First-principles data

HSE06+D3(BJ) run on W2SSeTe2 (P3m1), Sb_{Te} (site 1 of 2), 12.5% Sb substitution finished: calculated E_gap (HOMO-LUMO) = 0.000 eV